Crystal, Space group, Method, Remark, ΔE relative to R3̄ [meV atom⁻¹]
TiFeO3, R3c, DFT-PBE, doubtful: it includes the strain energy of another functional's geometry, 33.60